compound, method, remark, "log10 of the forward rate constant in s⁻¹ (200 °C, per site at unit coverages)", "log10 of the forward rate constant in s⁻¹ (300 °C, per site at unit coverages)", "log10 of the forward rate constant in s⁻¹ (400 °C, per site at unit coverages)", "log10 of the backward rate constant in s⁻¹ (300 °C, per site at unit coverages)"
adsorbed HI + adsorbed O → adsorbed OH + adsorbed I over Mo(321), harmonic transition-state theory on optB88-vdW//rev-vdW-DF2, the same calculation in rev-vdW-DF2 missed its lab check on barriers, 12.4, 12.4, 12.5, -1.4